Computed values

TlSnCl3 (thallium tin trichloride) (space group P-1, no. 2), In-on-Sn substitution, 1 in 6 by DFT (LDA) -> total magnetization of the cell 0.998 Bohr magnetons, largest atomic spin magnetic moment 0.329 Bohr magnetons
ordered AgIn0.5Al0.5Te2 (space group I-4, no. 82), Pb-on-In substitution, 1 in 5 by DFT (LDA) (remark: doubtful) -> total magnetization of the cell 0.428 Bohr magnetons, largest atomic spin magnetic moment 0.080 Bohr magnetons
AgCrSe3Sr (space group P2_1/m, no. 11), neutral vacant Sr site, 24-atom cell by DFT-PBEsol (remark: doubtful: the moment doesn't fit the electron count, so bands are partly filled on this k-mesh) -> total magnetization of the cell 10.69 Bohr magnetons, largest atomic spin magnetic moment 2.876 Bohr magnetons
Bi2S4Sb4Te5, Ge-on-Bi substitution (next to 2 S and 4 Te) in a sheet, 1 in 4 by DFT (r2SCAN) (remark: doubtful) -> total magnetization of the cell 1 Bohr magnetons
2H-tin disulfide, Ru-on-Sn substitution, 1 in 9 by LMBJ -> total magnetization of the cell 2 Bohr magnetons, largest atomic spin magnetic moment 1.320 Bohr magnetons
Na2O6TeTi (space group R3, no. 146), neutral vacant Ti site, 40-atom cell by DFT (LDA) -> total magnetization of the cell 4.001 Bohr magnetons, largest atomic spin magnetic moment 0.534 Bohr magnetons
ilmenite-type zinc metasilicate, Ir-on-Si substitution, 1 in 8 by DFT-PBEsol -> total magnetization of the cell 1 Bohr magnetons, largest atomic spin magnetic moment 0.477 Bohr magnetons
C3N (space group Cmmm, no. 65), neutral C antisite on the N site, 32-atom cell by rev-vdW-DF2 (remark: doubtful: the moment doesn't fit the electron count, so bands are partly filled on this k-mesh) -> total magnetization of the cell 0.510 Bohr magnetons, largest atomic spin magnetic moment 0.174 Bohr magnetons
AsF6NaRb2 (space group Fm-3m, no. 225), Mg-on-Na substitution, 1 in 4 by r2SCAN+rVV10 -> total magnetization of the cell 1 Bohr magnetons, largest atomic spin magnetic moment 0.123 Bohr magnetons
kyanite (Al2SiO5) (space group P-1), In substituting for Si (site 1 of 2), 1 in 4 by rSCAN -> total magnetization of the cell 1 Bohr magnetons, largest atomic spin magnetic moment 0.413 Bohr magnetons
FeNiO4Sn (space group Imma, no. 74), neutral Ni antisite on the Sn site, 28-atom cell by DFT-PBEsol (remark: doubtful: the run may have ended in a false, metastable or unconverged electronic or spin state) -> total magnetization of the cell 12.04 Bohr magnetons
SrPtO3 (space group Cmcm), neutral Pt vacancy, 30-atom cell by DFT-PBEsol (remark: doubtful: the moment doesn't fit the electron count, so bands are partly filled on this k-mesh) -> total magnetization of the cell 1.759 Bohr magnetons, largest atomic spin magnetic moment 0.216 Bohr magnetons
seligmannite AsCuPbS3, neutral As antisite on the S site (site 4 of 4), 24-atom cell by DFT-PBEsol (remark: doubtful: the moment doesn't fit the electron count, so bands are partly filled on this k-mesh) -> total magnetization of the cell 0.550 Bohr magnetons, largest atomic spin magnetic moment 0.085 Bohr magnetons
CdI2-type silicon disulfide (space group P-3m1, no. 164), Cu-on-Si substitution, 1 in 9 by MGGAC (remark: doubtful) -> total magnetization of the cell 1 Bohr magnetons
BaO8Si2U (space group Cmcm, no. 63), Sb-on-Si substitution, 1 in 4 by PBEsol+U -> total magnetization of the cell 1 Bohr magnetons, largest atomic spin magnetic moment 0.184 Bohr magnetons
CrSe8Ta3 (space group P-6m2, no. 187), neutral He in an interstitial position, 36-atom cell by hybrid DFT (HSE06) (remark: not the ground state) -> total magnetization of the cell 9.154 Bohr magnetons, largest atomic spin magnetic moment 2.969 Bohr magnetons
CdHgMgTe3 (space group P-4m2, no. 115), neutral vacant Cd site, 24-atom cell by DFT (r2SCAN) (remark: doubtful) -> total magnetization of the cell 0.296 Bohr magnetons, largest atomic spin magnetic moment 0.064 Bohr magnetons
B2BaGa2O7 (space group Cmcm, no. 63), neutral vacant B site, 24-atom cell by BLYP -> total magnetization of the cell 3 Bohr magnetons, largest atomic spin magnetic moment 0.995 Bohr magnetons
Ga3S2Se, Cd-on-Ga substitution (site 4 of 6) in a sheet, 1 in 18 by DFT (r2SCAN) -> total magnetization of the cell 1 Bohr magnetons, largest atomic spin magnetic moment 0.118 Bohr magnetons
MgVI4 (space group R-3m), Sc substituting for Mg, 1 in 4 by r2SCAN+D3(BJ) -> total magnetization of the cell 13 Bohr magnetons, largest atomic spin magnetic moment 2.827 Bohr magnetons
CrO8SbSc2 (space group Cmmm, no. 65), neutral Sb antisite on the Sc site, 24-atom cell by r2SCAN+rVV10 -> total magnetization of the cell 4 Bohr magnetons, largest atomic spin magnetic moment 1.822 Bohr magnetons
antifluorite dimagnesium carbide, Sn-on-Mg substitution, 1 in 32 by DSH (remark: doubtful) -> total magnetization of the cell 0.500 Bohr magnetons, largest atomic spin magnetic moment 0.048 Bohr magnetons
O12Pb3SrTi4 (space group Amm2, no. 38), In-on-Pb substitution (site 1 of 3), 1 in 6 by DFT (r2SCAN) -> total magnetization of the cell 1 Bohr magnetons, largest atomic spin magnetic moment 0.244 Bohr magnetons
SiN2 (space group Pa-3), Cd substituting for Si, 1 in 16 by r2SCAN+rVV10 -> total magnetization of the cell 2 Bohr magnetons, largest atomic spin magnetic moment 0.249 Bohr magnetons
β-boron oxide (space group Cmc2_1, no. 36), H-on-O substitution (3-fold site), 1 in 18 by r2SCAN+D3(BJ)-ATM -> total magnetization of the cell 1 Bohr magnetons, largest atomic spin magnetic moment 0.096 Bohr magnetons
CoNi2Sn4 (space group R-3m, no. 166), Fe-on-Ni substitution, 1 in 8 by HSE12s (remark: doubtful) -> total magnetization of the cell 12.8 Bohr magnetons
CdHg2SeO6 (space group P-1), N substituting for O (site 1 of 6), 1 in 24 by PBEsol+D3 -> total magnetization of the cell 1 Bohr magnetons, largest atomic spin magnetic moment 0.778 Bohr magnetons
2H-copper aluminum oxide, Co-on-Cu substitution, 1 in 8 by DFT-PBEsol -> total magnetization of the cell 2 Bohr magnetons, largest atomic spin magnetic moment 1.706 Bohr magnetons
ilmenite-type magnesium titanate, Br-on-O substitution, 1 in 24 by EV93 -> total magnetization of the cell 0.998 Bohr magnetons, largest atomic spin magnetic moment 0.458 Bohr magnetons
ilmenite-type ZnSnO3 (space group R-3), Mg substituting for Sn, 1 in 8 by DFT-PBEsol -> total magnetization of the cell 2 Bohr magnetons, largest atomic spin magnetic moment 0.171 Bohr magnetons
O4Sn2Ti (space group P4_2/mbc, no. 135), Ni-on-Sn substitution, 1 in 8 by r2SCAN+rVV10 -> total magnetization of the cell 2 Bohr magnetons, largest atomic spin magnetic moment 1.586 Bohr magnetons
Li2O (lithium oxide) (space group P4_2/mnm, no. 136), N-on-O substitution, 1 in 8 by DFT-PBEsol -> total magnetization of the cell 1 Bohr magnetons, largest atomic spin magnetic moment 0.541 Bohr magnetons